| compound | method | remark | result |
|---|---|---|---|
| reaction MoF5(g) + 5/8 Si2Cl6(g) + 15/8 H2(g) → Mo(s) + 5/4 SiF4(g) + 15/4 HCl(g) | ωB97M-V with measured sublimation enthalpies | this method missed its lab check | reaction enthalpy at 298 K -4.42 eV |
| reaction Ru(OH)$_{2}$(g) → Ru(OH)(g) + OH(g) | ωB97M-V//ωB97X-D3(BJ) | not checked against measurements | bond dissociation energy at 0 K 3.87 eV |